Calculated properties

At the r2SCAN+rVV10 level, hydroxylated anatase-phase TiO₂(001), 4.7 terminal OH per nm², after adsorbing 1.6 HCl per nm² (1.28 nm^2 surface supercell) (remark: from a provisional projection) shows a mean H-O ICOHP (added H bonded to 1 O) of -9.06 eV and a mean H-O bond order ICOBI (added H bonded to 1 O) of 0.74. At the optB88-vdW//rev-vdW-DF2 level, the reaction MeCpH* → (MeCp)* + H* on Rh(111) (MeCpH: 1-methylcyclopentadiene) (remark: not checked against measurements) shows a reaction energy (each species adsorbed separately) of -0.49 eV. According to BEEF-vdW on rescaled rev-vdW-DF2 geometries, the S_Rh defect 0.2 Å beneath the Al/Rh-terminated (110) surface of RhAl (S moves off-site on relaxation) (remark: the same calculation in rev-vdW-DF2 missed its lab check on pure metals; metastable, as the impurity lies lower away from the site) has a substitution energy (S taken from gaseous H2S minus H2, Rh returned to solid Rh) of 0.51 eV and a segregation energy (from the like site 4.3 Å deep, negative if this site is favored) of -3.36 eV. At the transition-state theory on r2SCAN+rVV10 level, the etch step (*O)3Si(OH) + H2O(g) → (*O)2Si(OH)2 + *OH (H2O breaking the Si-O back bond) on amorphous SiO₂ surface with an OH density of 4.1 nm⁻² (initial first coordination shell of one Si: four O neighbors at 1.60, 1.63, 1.64, 1.64 Å, in-plane cell area 1.45 nm²) (remark: this method missed its lab check on barriers; a higher saddle may lie on the way; one patch of a glass that a learned potential made; one site of one small amorphous model; the surface is metastable, as it has a lower form) shows a log10 of the rate of crossing the barrier in s⁻¹ (from the gas at 1 Torr, per free site, 25 °C) of -14.0, a log10 of the rate of crossing the barrier in s⁻¹ (from the gas at 1 Torr, per free site, 250 °C) of -7.3, a log10 of the rate of crossing the barrier in s⁻¹ (from the gas at 1 Torr, per free site, 600 °C) of -3.7, a log10 of the rate constant of crossing the barrier in s⁻¹ (from the adsorbed state, 25 °C) of -13.2, a log10 of the rate constant of crossing the barrier in s⁻¹ (from the adsorbed state, 250 °C) of -2.2 and a log10 of the rate constant of crossing the barrier in s⁻¹ (from the adsorbed state, 600 °C) of 3.6. At the r2SCAN+rVV10 level, the reaction Mo(MeCp)(CO)2(NO) → O* + C8H7MoNO2* (Mo(MeCp)(CO)2(NO) = dicarbonyl(methylcyclopentadienyl)(nitrosyl)molybdenum) on bare Co(0001) (0.84 nm² cell) (remark: other bonds change too) shows a Bader charge of the reacting Co atom at the transition state of 0.39 e, a Bader charge of the reacting N atom at the transition state of -0.75 e and a Bader charge of the reacting O atom at the transition state of -0.72 e. At the rev-vdW-DF2 level, SiH₂OCH(CH₃)₂(ads) → SiHOCH(CH₃)₂(ads) + H(ads) on Si-terminated C54-phase TiSi₂(111) (remark: not checked against measurements) shows a reaction energy (each species adsorbed separately) of -0.06 eV. According to r2SCAN meta-GGA, C on O's site next to Hf on Al's site in alpha-Al2O3 [R-3c] (charge +1, C1 symmetry, local vibrational mode: the only one) (remark: its lab check passed, but had no case like this; may lie within the host's longitudinal optical band) has a harmonic wavenumber of 917 cm-1 and a harmonic wavenumber (¹³C in place of ¹²C at the defect's C) of 896 cm-1. At the r2SCAN on HSE06 geometries level, a vacant nitrogen site complexed with an oxygen-on-nitrogen antisite in sinoite (disilicon dinitride oxide) (charge +1, spin 1/2, about C1 symmetry, nucleus: Si with 1 O at 1.62 Å and 2 N at 1.71 to 1.73 Å, 3.31 Å from the atom with the most spin) (remark: this charge is never the stable one; the isotropic part lacks core polarization) shows an isotropic ²⁹Si hyperfine coupling a of -247 MHz and an axial ²⁹Si hyperfine coupling b (A∥ = a + 2b) of -18.2 MHz. According to r2SCAN meta-GGA, an unsupported nanowire of diameter 1.21 nm with its axis along [2-1-10], made of molybdenum phosphide (MoP) [P-6m2, #187] (periodic Mo₁₃P₁₃ cell of 26 atoms, current parallel to the wire, at 300 K) (remark: not checked against measurements; magnetic here, unlike the bulk, perhaps spuriously; functionals differ widely on its moments; the k-mesh may miscount a channel) has a ballistic conductance of 5.77 G₀, a ballistic conductance per cross-sectional area of 0.386 ×10¹⁵ S/m², a ratio to the bulk's ballistic conductance per area of 0.644, a ratio to the bulk's conductivity (at the same constant relaxation time) of 0.306 and a share of the ballistic conductance in the majority spin channel of 39 %. At the PBEsol on HSE06 geometries level, interstitial Zr in diamond cubic Si [Fd-3m] (charge +1, spin 3/2, about Td symmetry, nucleus: Si with 4 Si at 2.35 to 2.36 Å, 8.06 Å from the atom with the most spin, mean of 24 alike) shows a net spin on the atom (in its Voronoi cell) of 0.006 electrons. According to r2SCAN+rVV10, yttrium-doped wurtzite Al₀.₆₇Sc₀.₃₃N (8.33% of cation sites) (stress-free, Al₂₈Sc₁₆Y₄N₄₈ SQS supercell, one configuration) has a longitudinal sound speed along c at open circuit of 8.33 km/s. According to r2SCAN+rVV10 with HSE06 band edges, a manganese atom occupying a tungsten lattice site in 2H-tungsten diselenide (remark: such peaks were too low in GaN; this method missed its lab check on levels) has an emission peak if radiative (hole capture at charge -1) of 0.87 eV. According to r2SCAN meta-GGA, an O atom (bonded to 3 In and 1 Zn; 2.95 Å from the defect) at an O vacancy (charge +2; the missing O was bonded to 1 In and 3 Zn; nearest metals Zn at 1.9 Å, Zn at 2.1 Å, In at 2.6 Å, Zn at 2.9 Å and Ga at 3.3 Å) in melt-quenched amorphous InGaZnO₄ (quench rate 270 K/ps) (remark: not checked against measurements; a learned potential made the glass; includes a lasting rearrangement of the glass; without the cell's charged background, about 0.2 eV higher per unit of positive charge; with the core hole its sign may differ) has an initial-state O 1s binding-energy shift (relative to its element's mean in the defect-free film) of -0.12 eV and an initial-state O 1s binding-energy shift (relative to the same atom without the defect) of 0.05 eV. At the HSE06 hybrid DFT level, a boron atom occupying a silicon lattice site complexed with a boron atom occupying a silicon lattice site in β-silicon nitride (charge -1, spin 1/2, about Cs symmetry, nucleus: N with 3 Si at 1.72 to 1.73 Å, 2.83 Å from the atom with the most spin, mean of 2 alike) shows a principal ¹⁴N hyperfine value (smallest in size) of 0.69 MHz, a principal ¹⁴N hyperfine value (middle in size) of 0.70 MHz, a principal ¹⁴N hyperfine value (largest in size) of 9.99 MHz and a core-polarization part of the isotropic ¹⁴N hyperfine coupling of -2.90 MHz. According to r2SCAN meta-GGA, a silicon atom occupying a nitrogen lattice site in wurtzite gallium(III) nitride [P6₃mc, #186] (spin magnetic moments of 0 and 1 μB in charge states +3 and +2, respectively) (remark: it has rearranged away from the named sites; one charge is never the lowest (negative U); the same atoms are lower as another defect) has a mass-weighted displacement ΔQ between the charge states (+3/+2) of 2.82 amu^½ Å and a largest displacement of an atom between the charge states (+3/+2) of 0.19 Å. According to B2GP-PLYP-D3(BJ)//ωB97X-D3(BJ), gaseous Ge(SH)4 (name: tetrakis(sulfanyl)germane) (remark: not checked against measurements) has a vertical ionization energy of 9.31 eV, an adiabatic ionization energy of 8.95 eV, an adiabatic electron affinity of 1.01 eV and an anion vertical detachment energy of 2.42 eV. At the r2SCAN+rVV10 level, one H2O molecule in hydrogenated amorphous carbon (a-C:H) with 36% H (modelled as C96H54) (at one cell's lowest site, centred 2.59 Å from the nearest atom of the undisturbed glass, closest contact H to H 2.25 Å, at rest) (remark: the glass is a bond-switching model; for the intact gas, which may also react with the glass) shows a harmonic wavenumber of the guest with the glass held still (highest mode) of 3810 cm-1, a harmonic wavenumber of the guest with the glass held still (2nd highest mode) of 3610 cm-1, a harmonic wavenumber of the guest with the glass held still (3rd highest mode) of 1590 cm-1, a harmonic wavenumber of the guest with the glass held still (4th highest mode) of 410 cm-1, a harmonic wavenumber of the guest with the glass held still (5th highest mode) of 310 cm-1 and a harmonic wavenumber of the guest with the glass held still (6th highest mode) of 110 cm-1. At the LAK on r2SCAN geometries level, a Zn atom (bonded to 4 O; 3.40 Å from the defect) at interstitial H (charge -1; as a hydroxyl; nearest metals Ga at 2.5 Å, Ga at 2.5 Å, Zn at 2.9 Å, Ga at 3.0 Å and Ga at 3.2 Å) in amorphous Ga-Zn oxide (Ga:Zn = 2:1) (remark: such values missed their lab check; a learned potential made the glass; metals trap two of the electrons, and in HSE06 such forms are almost never as stable as charge +1; includes a lasting rearrangement of the glass) shows a quadrupole coupling C_Q of ⁶⁷Zn of 26.5 MHz. At the scalar-relativistic ωB97M-V level, the oxygen–calcium neutral-atom pair in isolation (lowest-energy spin-unrestricted solution found) (remark: unlike r2SCAN's) shows a net number of unpaired spins (0.125 Å apart) of 2, a net number of unpaired spins (0.15 Å apart) of 2, a net number of unpaired spins (0.2 Å apart) of 2, a net number of unpaired spins (0.25 Å apart) of 2, a net number of unpaired spins (0.3 Å apart) of 2 and a net number of unpaired spins (0.35 Å apart) of 2. At the optB88-vdW//r2SCAN+rVV10 level, the reaction MoOCl4 → MoCl4* + O* at a full inhibitor layer of aniline (bound by aniline → C6H6N* + ½ H2; 2.6 per nm²) on bare Mo(110) (1.54 nm² cell) (remark: not checked against measurements; from a constrained structure, not a true saddle) shows a transition-state energy (relative to the separated reactants) of -0.78 eV and a shift of the transition-state energy by the inhibitor (inhibited less uninhibited surface, each at its best site) of 4.81 eV. At the r2SCAN+rVV10 on rescaled rev-vdW-DF2 geometries level, Sc in place of one Si atom 4.5 Å below the Si-terminated CoSi2(111) surface (remark: the same calculation in rev-vdW-DF2 missed its lab check on pure metals; the thin clean slab is slightly more stable with its upper planes slid) shows a substitution energy (Sc taken from solid Sc, Si returned to solid Si) of 0.67 eV and a segregation energy (from the like site 6.1 Å deep, negative if this site is favored) of 0.03 eV. At the ωB97M-V without VV10//ωB97X-D3(BJ) level, gaseous WCl2Br3 (name: tribromodichlorotungsten) (remark: not checked against measurements) shows a mean static electronic polarizability of 21.7 Å³. According to harmonic transition-state theory on RPBE//rev-vdW-DF2, CH₂C(O)CHC(CH)O(ads) → CH₂C(O)CHC(C)O(ads) + H(ads) on the Ru(0001) surface has a log10 of the forward rate constant in s⁻¹ (200 °C) of 9.4, a log10 of the forward rate constant in s⁻¹ (300 °C) of 10.1, a log10 of the forward rate constant in s⁻¹ (400 °C) of 10.5 and a log10 of the backward rate constant in s⁻¹ (300 °C, per site at unit coverages) of 7.6. At the ωB97X-D3(BJ) level, the gas-phase reaction of Ru(CO)₄ with CH₄ giving the oxidative-addition product RuH(CH₃)(CO)₄ shows a reaction entropy at 298 K and 1 bar of -140.7 J/(mol K) and a zero-point contribution to the reaction enthalpy of 3.5 kJ/mol. According to HISS, substitutional N on the O site in amorphous In-Zn-O (In:Zn = 1:1) (original O-site coordination: 1 Zn + 2 In at 1.95, 2.05 and 2.11 Å, respectively) (remark: a learned potential made the glass; not checked against measurements, and a related check on crystals missed; a single hole may be bound too weakly; one site in one model) has an effective correlation energy U of -0.32 eV. According to PW6B95-D3(BJ)//ωB97X-D3(BJ), vapor-phase SiH₂ insertion into a bond of IrH(CO)₄ producing Ir(SiH₃)(CO)₄ (remark: the same calculation in ωB97M-V missed its lab check on transition metals' reaction enthalpies) has a reaction enthalpy at 298 K of -267.8 kJ/mol. According to r2SCAN+rVV10, one NH3 molecule in SiOCN glass (H atomic fraction 11%, model stoichiometry Si₄₀O₄₀N₁₈C₁₀H₁₄) (energetically preferred site in one glass model, centered 2.33 Å from the nearest atom of the unperturbed network, closest approach N–Si at 2.01 Å, guest at rest) (remark: the glass is a bond-switching model) has a harmonic wavenumber of the guest with the glass held still (highest mode) of 3530 cm-1, a harmonic wavenumber of the guest with the glass held still (2nd highest mode) of 3490 cm-1, a harmonic wavenumber of the guest with the glass held still (3rd highest mode) of 3400 cm-1, a harmonic wavenumber of the guest with the glass held still (4th highest mode) of 1620 cm-1, a harmonic wavenumber of the guest with the glass held still (5th highest mode) of 1620 cm-1 and a harmonic wavenumber of the guest with the glass held still (6th highest mode) of 1320 cm-1. According to r2SCAN+rVV10, a 0°-aligned MoS₂/MoS₂ bilayer (bottom layer AbA, top layer BcB) (biaxial strain of +1%, stacking sequence read from the bottom up, capital letters denote anions) (remark: not checked against measurements) has an interlayer spacing between the facing atomic planes of 3.095 Å, an electrostatic potential step (vacuum above minus below) of -57.4 mV, an interlayer shear mode of rigid layers of 21.3 cm-1, an interlayer breathing mode of rigid layers of 36.1 cm-1, a splitting of the top two valence bands at K of 61 meV and a mean electrostatic potential at the upper layer's atoms minus the lower's of -56.2 mV. According to HSE06 ΔSCF, an added O atom (bonded to 1 H at 0.96 Å and 1 Si at 1.65 Å with an angle of 114°; 0.3 Å into the amorphous SiO2 from the interface) at a regular Si-Si bond with added H and OH (charge 0; 0.6 Å into the Si from the interface) in a stack of SiO2 on Si(001) (model 2) (remark: atoms' shifts narrowly missed their lab check; one small model of the interface) has a core-level O 1s binding-energy shift (relative to the mean line inside the amorphous SiO2 without the defect) of -0.61 eV. According to r2SCAN+rVV10, the ligand transfer O* + NbF5 → O-NbF4* + F*, which hands F to a top Mo atom (originally bonded to 6 O) on adsorbate-free α-MoO₃(010) (1.29 nm^2 surface supercell) (remark: not checked against measurements; the slab may be too thin) has an adsorption energy before reaction (negative if bound) of -0.72 eV, a reaction energy (from the separated reactants to the product) of -0.10 eV and a reaction energy (from the separated reactants to the product, at the best site found) of -0.19 eV. At the optB88-vdW//r2SCAN+rVV10 level, the reaction O-H* + MoO2Cl2 → O-MoO2Cl* + HCl at a full inhibitor layer of trimethoxy(propyl)silane (bound by Si(nPr)(OMe)3 + H* → SiC5H13O2* + CH4O; 1.8 per nm²) on TiN(111) covered by a complete O layer continuing the N sublattice, with H on one third of the O atoms (simulation cell cross-section 1.62 nm²) (remark: not checked against measurements; other bonds change too) shows a reaction energy (from the separated reactants to the separated products) of -0.09 eV. At the r2SCAN+rVV10 level, a freestanding (001)-oriented antipolar Pbca HfO₂ thin film with a thickness of 6 cation layers (indexed with a = 10.0 Å, b = 5.2 Å, c = 5.0 Å, clean slab biaxially strained by -3%) (remark: not checked against measurements; the k-mesh can miss a band edge) shows an ionisation energy (mean of both faces) of 6.98 eV, an electron affinity (mean of both faces) of 3.17 eV and a computed band gap (counting any surface states) of 3.81 eV.